First-principles data

Crystal; Symmetry; Case; Functional; Isotropic ¹³C hyperfine coupling constant [MHz]; Dipolar part of the ¹³C hyperfine interaction, (A∥ − A_iso)/2 [MHz]; Voronoi atomic spin population ρ [electrons]
cubic diamond (carbon); -; substitutional Zr (Zr_C), charge -1, spin 1/2, about D2d symmetry, nucleus: C with 4 C at 1.54 to 1.55 Å, 4.37 Å from the atom with the most spin, mean of 8 alike; DD-PBE0 on HSE06 geometries; 7.53; 0.40; 0.004
4H-silicon carbide; P6_3mc, No. 186; Al–C complex (Al_Si–C_Si), 4H polytype, charge 0, spin 1/2, on the quasi-cubic site of Si and the quasi-cubic site of Si, about C1 symmetry, nucleus: C with 3 Si at 1.85 to 1.87 Å and 1 Al at 1.96 Å, 3.26 Å from the atom with the most spin; DD-PBE0 on HSE06 geometries; 7.79; 9.75; 0.090